DFT results

hexagonal Sc₁₀Sn₃Sb₃ (P6̄2m)
functional: r2SCAN
resistivity–mean free path product along the worst axis: 29.3 ×10⁻¹⁶ Ω m²

tetragonal Pd₈Zn₂Se (P4/mmm)
functional: r2SCAN
resistivity–mean free path product along the worst axis: 14.4 ×10⁻¹⁶ Ω m²

monoclinic Pd₂Pt₃Cu₂ (C2/m)
functional: r2SCAN
resistivity–mean free path product along the worst axis: 16.8 ×10⁻¹⁶ Ω m²

tetragonal La₂Ni₄RhSi₃ (P4̄m2)
functional: r2SCAN
resistivity–mean free path product along the worst axis: 34.5 ×10⁻¹⁶ Ω m²

rhombohedral Ag₆Ga₈Sn (R3̄)
functional: r2SCAN
resistivity–mean free path product along the worst axis: 21.3 ×10⁻¹⁶ Ω m²

tetragonal Sc₂Ir₄GaAl (P4/mmm)
functional: r2SCAN
resistivity–mean free path product along the worst axis: 78.4 ×10⁻¹⁶ Ω m²

WIr2Pt4 (C2/m)
functional: r2SCAN
resistivity–mean free path product along the worst axis: 13.5 ×10⁻¹⁶ Ω m²

orthorhombic La₅RhZn₂ (Pbam)
functional: r2SCAN
resistivity–mean free path product along the worst axis: 41.2 ×10⁻¹⁶ Ω m²

BaMgRuP (P4/nmm)
functional: r²SCAN+rVV10
resistivity–mean free path product along the worst axis: 126 ×10⁻¹⁶ Ω m²

tetragonal YRh₄In₆ (I4̄2m)
functional: r2SCAN
resistivity–mean free path product along the worst axis: 32.4 ×10⁻¹⁶ Ω m²

monoclinic Pd₈PtAl₂ (C2/m)
functional: r2SCAN
resistivity–mean free path product along the worst axis: 19.9 ×10⁻¹⁶ Ω m²

hexagonal Mg₂PdIn (P6₃/mmc)
functional: r2SCAN
resistivity–mean free path product along the worst axis: 18.1 ×10⁻¹⁶ Ω m²